| crystal | space group | theory | remark | total-energy difference E − E_P63/mmc [meV atom⁻¹] |
|---|---|---|---|---|
| CaHgGe | P63mc | LDA (VWN) | doubtful: it includes the strain energy of another functional's geometry | -60.66 |
| LiO | F-43m | MACE-MPA-0 (machine-learned potential) | - | 510.9 |